First-principles data

Cl2HNa [Pnnm, no. 58], uniaxial strain ε = +3% along [010] by vdW-DF-cx → E(ε) − E(0) 1.142 meV atom⁻¹, longitudinal stress in uniaxial tension (+) or compression (−) 0.604 GPa
Ag2Ba2InS2Se4Y [C2/m, no. 12], uniaxially strained by +1.5% along [100], zero transverse strain by MACE-MPA-0 (machine-learned potential) → E(ε) − E(0) 1.072 meV atom⁻¹, longitudinal stress in uniaxial tension (+) or compression (−) 0.862 GPa
BaIn6Mg2Sr [C222, no. 21], -4.5% (001) biaxial strain by PET-OMat-S (machine-learned potential) → E(ε) − E(0) 27.36 meV atom⁻¹, average in-plane stress (σxx + σyy)/2 (tensile > 0) -3.390 GPa
Cl4Cu4I2KRb [Pm, no. 6], +3% (100) biaxial strain by PBEsol → E(ε) − E(0) 2.119 meV atom⁻¹, average in-plane stress (σxx + σyy)/2 (tensile > 0) 0.460 GPa